Calculated properties

| Formula | Symmetry | System | Functional | Heat capacity weighted anharmonic linewidth percent of frequency |
|---|---|---|---|---|
| SrCo2(AsO4)2 | R-3 | at 300 K | r²SCAN+U | 5.4 |
| PbFeGe3O7(OH)2·H2O | P21/m | at 300 K | r²SCAN+U | 2.8 |
| KPO2NH | R-3 | at 300 K | DFT (r2SCAN) | 2.7 |
| Mn2(SO4)(OH)2 | C2/c | at 300 K | r²SCAN+U | 2.9 |
| K3Tb(PO4)2 | P21/m | at 300 K | DFT (r2SCAN) | 2.6 |
| CsAlO2 (cesium aluminum oxide) | Fd-3m | at 300 K | DFT (r2SCAN) | 4.4 |
| AgGa(SeO4)2 | C2/m | at 300 K | DFT (r2SCAN) | 5.0 |
| Sm(SO4)(OH) | P2_1/c | at 300 K | DFT (r2SCAN) | 2.0 |
| Sr6Y2Al4O15 (strontium yttrium aluminum oxide) | C2 | at 300 K | DFT (r2SCAN) | 5.8 |
| Tm(SO4)(OH) | P2_1/c | at 600 K | DFT (r2SCAN) | 4.2 |
| AgHfO(PO4) | C2/c | at 300 K | DFT (r2SCAN) | 4.9 |
| CaCuGeO4·H2O | P2_1/c | at 600 K | DFT (r2SCAN) | 4.8 |